With DD-r2SCANH, we obtain for Ag substituting for Mg in MgAl2GeO6 (space group C2/c) (1 in 4) a calculated gap between filled and empty levels of 3.537 eV, a net spin moment of the cell of 1 μB and a largest spin moment on one atom of 0.588 μB.
Calculations on a neutral oxygen interstitial defect (O_i) in SnGeSi12 (space group R3m, No. 160) (calculated in a cell of 56 atoms) with DFT (PBEsol) yield a calculated gap between filled and empty levels of 0.000 eV.
With DFT (r2SCAN), we obtain for H4CoO2Br2 (space group C2/m, No. 12) a calculated gap between filled and empty levels of 1.677 eV.
Calculations on silicon substituting for arsenic (SiAs) in ordered Cs1.5Na1.5As (space group R-3m, No. 166) (sublattice concentration 1/8) with DFT (PBEsol) (remark: doubtful: the cell's symmetry or starting geometry may have kept it from a lower structure) yield a calculated gap between filled and empty levels of 0.000 eV.
With DFT (r2SCAN), we obtain for a neutral Si-on-Mn antisite in MnAlSi (space group Pnma) (24-atom cell) (remark: doubtful: the moment doesn't fit the electron count, so bands are partly filled on this k-mesh) a calculated gap between filled and empty levels of 0.000 eV.
With DFT (LDA), we obtain for ordered AgSn0.5Si0.5Te2 (space group Fmm2, No. 42) a calculated gap between filled and empty levels of 0.130 eV.
With DFT (LDA), we obtain for AlB4P3As2 (space group R3m, No. 160) a calculated gap between filled and empty levels of 0.172 eV.
Calculations on gold substituting for mercury (AuHg) (site 3 of 3) in Hg3Zn3SeTe5 (space group Pm, No. 6) (sublattice concentration 1/6) with PBEsol+D3(BJ) yield a calculated gap between filled and empty levels of 0.000 eV.
With r2SCAN0, we obtain for a neutral missing iodine atom (VI) (site 2 of 5) in Cs2Hg3I8 (space group Cm, No. 8) (calculated in a cell of 26 atoms) a calculated gap between filled and empty levels of 1.955 eV, a net spin moment of the cell of 1 μB and a largest spin moment on one atom of 0.293 μB.
With DFT (PBEsol), we obtain for rhenium substituting for palladium (RePd) in L12 Pd3Sn (sublattice concentration 1/24) (remark: doubtful: the moment doesn't fit the electron count, so bands are partly filled on this k-mesh) a calculated gap between filled and empty levels of 0.000 eV.
Calculations on Sc3Al3SiN5 (space group Cm) (far pair) with hybrid DFT (HSE06) yield a calculated gap between filled and empty levels of 0.000 eV.
Calculations on niobium substituting for molybdenum (NbMo) (site 1 of 2) in ordered W0.5Mo0.5S2 (space group Cm, No. 8) (sublattice concentration 1/6) with HSE06+D3(BJ) yield a calculated gap between filled and empty levels of 0.000 eV.
With SOGGA, we obtain for carbon substituting for nitrogen (CN) in La2PtN2 (space group I4/mmm, No. 139) (sublattice concentration 1/10) a calculated gap between filled and empty levels of 0.000 eV.
Calculations on arsenic substituting for tellurium (AsTe) in HgTe (space group F-43m, No. 216) (with 12.5% arsenic) with GAM yield a calculated gap between filled and empty levels of 0.000 eV.
Calculations on aluminum substituting for zinc (AlZn) in chalcopyrite ZnGeSb2 (space group I-42d, No. 122) (sublattice concentration 1/8) with DFT (PBEsol) yield a calculated gap between filled and empty levels of 0.000 eV.
Calculations on tellurium substituting for arsenic (TeAs) in ordered InP0.25As0.25Sb0.5 (space group P3m1, No. 156) (sublattice concentration 1/4) with DFT (r2SCAN) yield a calculated gap between filled and empty levels of 0.000 eV.
With BEEF-vdW, we obtain for bismuth substituting for tellurium (BiTe) (site 1 of 3) in α-As2Te3 (with 8.33% bismuth) a calculated gap between filled and empty levels of 0.000 eV.
With hybrid DFT (HSE06), we obtain for neutral antisite lead on the copper sublattice (PbCu) in CuPbF6 (space group P-1, No. 2) (calculated in a cell of 32 atoms) a calculated gap between filled and empty levels of 2.305 eV, a net spin moment of the cell of 3 μB and a largest spin moment on one atom of 0.869 μB.
Calculations on Pb7SSe4Te2 (space group I4mm, No. 107) with DFT (PBEsol) yield a calculated gap between filled and empty levels of 0.111 eV.
With AM05, we obtain for Hg substituting for B in Mg3BN3 (space group P4/mmm) (1 in 8) a calculated gap between filled and empty levels of 0.000 eV.
With DFT (PBEsol), we obtain for ordered Ge2.5Si4.5C (space group Pm, No. 6) a calculated gap between filled and empty levels of 0.000 eV.
Calculations on a neutral missing nickel atom (VNi) (site 2 of 2) in SrNi2TeO6 (space group R3, No. 146) (calculated in a cell of 40 atoms) with DFT (PBEsol) yield a calculated gap between filled and empty levels of 0.124 eV.
With DD-RSH-CAM, we obtain for Mg substituting for Bi (site 1 of 2) in Sr2Bi2O5 (space group P21/m) (1 in 8) a calculated gap between filled and empty levels of 2.183 eV, a net spin moment of the cell of 1 μB and a largest spin moment on one atom of 0.509 μB.
With DFT (LDA), we obtain for phosphorus substituting for sulfur (PS) (site 1 of 3) in a sheet of ordered InGaS1.5Te1.5 (sublattice concentration 1/6) a calculated gap between filled and empty levels of 0.000 eV.